* hexagonal Sn2CGe (P6_3mc, hexagonal): DFT (LDA) (remark: without LO-TO splitting) ω_max(Γ) 550 cm-1
* NaCaAsO4 (I-4): MGGAC electron band mass 0.52 m₀
* tetragonal In2ZrTi (P4mm, tetragonal): r2SCAN+rVV10 cell volume per atom 21.4 Å³/atom
* orthorhombic MgGa2O4 (Cmcm, orthorhombic): DFT (r2SCAN) electron band mass 0.28 m₀